First-principles data

isolated neutral Fe–Sb diatomic system, lowest electronic state found, interaction energy divided by the bare nuclear Coulomb repulsion; scalar-relativistic r2SCAN (remark: not checked against measurements); screening function χ at an internuclear separation of 2.2 Å: -0.000193
isolated neutral C–Tl diatomic system, lowest electronic state found, interaction energy divided by the bare nuclear Coulomb repulsion; scalar-relativistic r2SCAN (remark: not checked against measurements); screening function χ at an internuclear separation of 0.5 Å: 0.0566; screening function χ at an internuclear separation of 0.6 Å: 0.0382; screening function χ at an internuclear separation of 0.7 Å: 0.0258
isolated neutral Ga–Te diatomic system, lowest electronic state found, interaction energy divided by the bare nuclear Coulomb repulsion; scalar-relativistic r2SCAN (remark: not checked against measurements); screening function χ at an internuclear separation of 1.4 Å: 0.00172; screening function χ at an internuclear separation of 1.5 Å: 0.00115; screening function χ at an internuclear separation of 1.6 Å: 0.000724; screening function χ at an internuclear separation of 1.8 Å: 0.000177; screening function χ at an internuclear separation of 2 Å: -0.000114; screening function χ at an internuclear separation of 2.2 Å: -0.000252
isolated neutral Be–Cr diatomic system, lowest electronic state found, interaction energy divided by the bare nuclear Coulomb repulsion; scalar-relativistic r2SCAN (remark: not checked against measurements); screening function χ at an internuclear separation of 1.3 Å: 0.00615; screening function χ at an internuclear separation of 1.4 Å: 0.00464; screening function χ at an internuclear separation of 1.5 Å: 0.00347; screening function χ at an internuclear separation of 1.6 Å: 0.00254; screening function χ at an internuclear separation of 1.8 Å: 0.000680; screening function χ at an internuclear separation of 2 Å: -0.000610
isolated neutral Kr–La diatomic system, lowest electronic state found, interaction energy divided by the bare nuclear Coulomb repulsion; scalar-relativistic r2SCAN (remark: not checked against measurements; r2SCAN's free La atom has a configuration that isn't the lowest in CCSD(T)); screening function χ at an internuclear separation of 3 Å: 1.9e-05; screening function χ at an internuclear separation of 3.25 Å: 6.42e-06; screening function χ at an internuclear separation of 3.5 Å: 1.66e-06
an isolated pair of neutral Ba and Hg atoms, lowest electronic state found, the interaction energy over the bare nuclei's repulsion; scalar-relativistic r2SCAN (remark: not checked against measurements); screening function χ at an internuclear separation of 0.9 Å: 0.00813; screening function χ at an internuclear separation of 1 Å: 0.00569; screening function χ at an internuclear separation of 1.1 Å: 0.00400; screening function χ at an internuclear separation of 1.2 Å: 0.00284; screening function χ at an internuclear separation of 1.3 Å: 0.00204; screening function χ at an internuclear separation of 1.4 Å: 0.00148
isolated neutral Ge–Ta diatomic system, lowest electronic state found, interaction energy divided by the bare nuclear Coulomb repulsion; scalar-relativistic r2SCAN (remark: not checked against measurements); screening function χ at an internuclear separation of 0.8 Å: 0.0110; screening function χ at an internuclear separation of 0.9 Å: 0.00754
isolated neutral Br–Bi diatomic system, lowest electronic state found, interaction energy divided by the bare nuclear Coulomb repulsion; scalar-relativistic r2SCAN (remark: not checked against measurements; lacks spin-orbit coupling, which matters here); screening function χ at an internuclear separation of 1.8 Å: 0.000347; screening function χ at an internuclear separation of 2 Å: 7.15e-05; screening function χ at an internuclear separation of 2.2 Å: -7.55e-05; screening function χ at an internuclear separation of 2.4 Å: -0.000147
isolated neutral F–W diatomic system, lowest electronic state found, interaction energy divided by the bare nuclear Coulomb repulsion; scalar-relativistic r2SCAN (remark: not checked against measurements; lacks spin-orbit coupling, which matters here); screening function χ at an internuclear separation of 0.8 Å: 0.0137; screening function χ at an internuclear separation of 0.9 Å: 0.00896; screening function χ at an internuclear separation of 1 Å: 0.00578; screening function χ at an internuclear separation of 1.1 Å: 0.00358; screening function χ at an internuclear separation of 1.2 Å: 0.00205; screening function χ at an internuclear separation of 1.3 Å: 0.000984
an isolated pair of neutral Zr and Ta atoms, lowest electronic state found, the interaction energy over the bare nuclei's repulsion; scalar-relativistic r2SCAN (remark: not checked against measurements; r2SCAN's free Zr atom has a configuration that isn't the lowest in CCSD(T); lacks spin-orbit coupling, which matters here); screening function χ at an internuclear separation of 1.8 Å: -5.98e-06; screening function χ at an internuclear separation of 2 Å: -0.000129
single gas-phase pair of neutral Co atoms, lowest electronic state found, interaction energy divided by the bare nuclear Coulomb repulsion; scalar-relativistic r2SCAN (remark: not checked against measurements; r2SCAN's free Co atom has a configuration that isn't the lowest in CCSD(T)); screening function χ at an internuclear separation of 1.4 Å: 0.000807; screening function χ at an internuclear separation of 1.5 Å: 0.000363; screening function χ at an internuclear separation of 1.6 Å: 7.3e-05; screening function χ at an internuclear separation of 1.8 Å: -0.000250; screening function χ at an internuclear separation of 2 Å: -0.000386
isolated neutral He–Mg diatomic system, lowest electronic state found, interaction energy divided by the bare nuclear Coulomb repulsion; scalar-relativistic r2SCAN (remark: not checked against measurements); screening function χ at an internuclear separation of 2 Å: 0.00416; screening function χ at an internuclear separation of 2.2 Å: 0.00317; screening function χ at an internuclear separation of 2.4 Å: 0.00237; screening function χ at an internuclear separation of 2.6 Å: 0.00173; screening function χ at an internuclear separation of 2.8 Å: 0.00123; screening function χ at an internuclear separation of 3 Å: 0.000864
isolated neutral Cu–Cd diatomic system, lowest electronic state found, interaction energy divided by the bare nuclear Coulomb repulsion; scalar-relativistic r2SCAN (remark: not checked against measurements); screening function χ at an internuclear separation of 0.7 Å: 0.0220; screening function χ at an internuclear separation of 0.8 Å: 0.0153; screening function χ at an internuclear separation of 0.9 Å: 0.0108; screening function χ at an internuclear separation of 1 Å: 0.00769; screening function χ at an internuclear separation of 1.1 Å: 0.00543; screening function χ at an internuclear separation of 1.2 Å: 0.00377
isolated neutral Ne–S diatomic system, lowest electronic state found, interaction energy divided by the bare nuclear Coulomb repulsion; scalar-relativistic r2SCAN (remark: not checked against measurements); screening function χ at an internuclear separation of 2.4 Å: 0.000257; screening function χ at an internuclear separation of 2.6 Å: 0.000113; screening function χ at an internuclear separation of 2.8 Å: 4.13e-05
isolated neutral N–W diatomic system, lowest electronic state found, interaction energy divided by the bare nuclear Coulomb repulsion; scalar-relativistic r2SCAN (remark: not checked against measurements); screening function χ at an internuclear separation of 0.2 Å: 0.219; screening function χ at an internuclear separation of 0.25 Å: 0.167; screening function χ at an internuclear separation of 0.3 Å: 0.130; screening function χ at an internuclear separation of 0.35 Å: 0.102; screening function χ at an internuclear separation of 0.4 Å: 0.0804; screening function χ at an internuclear separation of 0.45 Å: 0.0641
an isolated pair of neutral Si and Ca atoms, lowest electronic state found, the interaction energy over the bare nuclei's repulsion; scalar-relativistic r2SCAN (remark: not checked against measurements); screening function χ at an internuclear separation of 1 Å: 0.0199; screening function χ at an internuclear separation of 1.1 Å: 0.0140; screening function χ at an internuclear separation of 1.2 Å: 0.00988; screening function χ at an internuclear separation of 1.3 Å: 0.00696; screening function χ at an internuclear separation of 1.4 Å: 0.00494; screening function χ at an internuclear separation of 1.5 Å: 0.00352
an isolated pair of neutral Sb and Hf atoms, lowest electronic state found, the interaction energy over the bare nuclei's repulsion; scalar-relativistic r2SCAN (remark: not checked against measurements); screening function χ at an internuclear separation of 0.9 Å: 0.00750; screening function χ at an internuclear separation of 1 Å: 0.00531
an isolated pair of neutral S and Xe atoms, lowest electronic state found, the interaction energy over the bare nuclei's repulsion; scalar-relativistic r2SCAN (remark: not checked against measurements); screening function χ at an internuclear separation of 2 Å: 0.000349; screening function χ at an internuclear separation of 2.2 Å: 0.000154; screening function χ at an internuclear separation of 2.4 Å: 0.000115; screening function χ at an internuclear separation of 2.6 Å: 0.000121; screening function χ at an internuclear separation of 2.8 Å: 5.43e-05; screening function χ at an internuclear separation of 3 Å: 1.92e-05
isolated neutral Mg–Ta diatomic system, lowest electronic state found, interaction energy divided by the bare nuclear Coulomb repulsion; scalar-relativistic r2SCAN (remark: not checked against measurements; lacks spin-orbit coupling, which matters here); screening function χ at an internuclear separation of 0.9 Å: 0.0115; screening function χ at an internuclear separation of 1 Å: 0.00849; screening function χ at an internuclear separation of 1.1 Å: 0.00618; screening function χ at an internuclear separation of 1.2 Å: 0.00448; screening function χ at an internuclear separation of 1.3 Å: 0.00327; screening function χ at an internuclear separation of 1.4 Å: 0.00240
isolated neutral O–Lu diatomic system, lowest electronic state found, interaction energy divided by the bare nuclear Coulomb repulsion; scalar-relativistic r2SCAN (remark: not checked against measurements); screening function χ at an internuclear separation of 0.5 Å: 0.0508; screening function χ at an internuclear separation of 0.6 Å: 0.0332; screening function χ at an internuclear separation of 0.7 Å: 0.0214; screening function χ at an internuclear separation of 0.8 Å: 0.0136; screening function χ at an internuclear separation of 0.9 Å: 0.00850; screening function χ at an internuclear separation of 1 Å: 0.00522
isolated neutral Ba–Au diatomic system, lowest electronic state found, interaction energy divided by the bare nuclear Coulomb repulsion; scalar-relativistic r2SCAN (remark: not checked against measurements); screening function χ at an internuclear separation of 0.9 Å: 0.00795; screening function χ at an internuclear separation of 1 Å: 0.00552; screening function χ at an internuclear separation of 1.1 Å: 0.00383; screening function χ at an internuclear separation of 1.2 Å: 0.00265; screening function χ at an internuclear separation of 1.3 Å: 0.00185; screening function χ at an internuclear separation of 1.4 Å: 0.00128
an isolated pair of neutral Au atoms, lowest electronic state found, the interaction energy over the bare nuclei's repulsion; scalar-relativistic r2SCAN (remark: not checked against measurements); screening function χ at an internuclear separation of 0.45 Å: 0.0408; screening function χ at an internuclear separation of 0.5 Å: 0.0315; screening function χ at an internuclear separation of 0.6 Å: 0.0196; screening function χ at an internuclear separation of 0.7 Å: 0.0128; screening function χ at an internuclear separation of 0.8 Å: 0.00854; screening function χ at an internuclear separation of 0.9 Å: 0.00580
isolated neutral Cr–Os diatomic system, lowest electronic state found, interaction energy divided by the bare nuclear Coulomb repulsion; scalar-relativistic r2SCAN (remark: not checked against measurements; lacks spin-orbit coupling, which matters here); screening function χ at an internuclear separation of 1 Å: 0.00490; screening function χ at an internuclear separation of 1.1 Å: 0.00315; screening function χ at an internuclear separation of 1.2 Å: 0.00195; screening function χ at an internuclear separation of 1.3 Å: 0.00115; screening function χ at an internuclear separation of 1.4 Å: 0.000622; screening function χ at an internuclear separation of 1.5 Å: 0.000291
isolated neutral Nb–Bi diatomic system, lowest electronic state found, interaction energy divided by the bare nuclear Coulomb repulsion; scalar-relativistic r2SCAN (remark: not checked against measurements; lacks spin-orbit coupling, which matters here); screening function χ at an internuclear separation of 1.1 Å: 0.00445; screening function χ at an internuclear separation of 1.2 Å: 0.00327; screening function χ at an internuclear separation of 1.3 Å: 0.00241; screening function χ at an internuclear separation of 1.4 Å: 0.00176; screening function χ at an internuclear separation of 1.5 Å: 0.00127; screening function χ at an internuclear separation of 1.6 Å: 0.000893